Simulation summary

- Pb5SSe2Te2 (R3m): HSE06 me* 0.15 m₀